First-principles data

KLa<sub>2</sub>NbO<sub>6</sub> (C2/m); PBE0; calculated min. direct gap: 6.052 eV
K<sub>2</sub>HOCl (P2<sub>1</sub>/m), -1% uniaxial strain along [001]; HSE06+BSE; E<sub>b</sub>^exc of the direct-exciton ground state: 1.324 eV; lowest optically allowed excitonic transition energy: 4.208 eV; BSE refractive index at 589 nm: 1.683
CsRbLi3I5 (Cm); LDA (remark: doubtful: it includes the strain energy of another functional's geometry); enthalpy of formation: -1.6 eV per atom
LaBiO<sub>2</sub>Se (I4mm); MACE-MPA-0+D3(BJ) (machine-learned potential); volume per atom: 19 A^3/atom
Hf2SnPbO8 (C2); PBEsol (remark: doubtful); harmonic mean of the directional hole effective masses: 3.079 m_e
MgSn<sub>3</sub>O<sub>4</sub> (I4mm); rVV10; volume per atom: 18 A^3/atom
Cs<sub>2</sub>Mg<sub>2</sub>Si<sub>2</sub>O<sub>7</sub> (P-31m); PBEsol; enthalpy of formation: -2.5 eV per atom
AgAlS2 (P3m1), -3% biaxial strain in the (0001) plane; PBEsol; frequency of the lowest Γ-point optical mode (negative values denote imaginary frequencies): 43.15 cm-1; mean high-frequency relative permittivity: 8.286; isotropically averaged refractive index n(λ → ∞): 2.879; refractive index difference n<sub>e</sub> − n<sub>o</sub>: 0.244 [lab value: unstrained AgAlS2 (chalcopyrite, I-42d): refractive index = 2.3]